Computed values

Compound  Case  Functional  Remark  Peak energy of the proposed reaction pathway with respect to the gaseous reactant [eV]
SiH(CH3)3(ads) → Si(CH3)3(ads) + H(ads) on acetylacetonate-covered Ru(0001) (2.5 ligands/nm²)  1.59 nm² cell, acac: acetylacetonate  rev-vdW-DF2  this method missed its lab check on clean surfaces' barriers; the barrier may be far too high, as the top wasn't joined to the reactant; any barrier to entering the layer is left out; no saddle, as the path falls straight to the products  -0.03
reaction Rh(C2H4)2(acac)* → Rh(C2H4)(acac)* + C2H4* on Rh(111) precovered with 7.6 CO per nm²  1.57 nm² cell, acac: acetylacetonate  optB88-vdW//rev-vdW-DF2  the same calculation in rev-vdW-DF2 missed its lab check on clean surfaces' barriers; the barrier may be far too high, as the path may not begin at the reactant's lowest pose; a lower path may have been missed; any barrier to entering the layer is left out; no saddle was found on the path  -1.21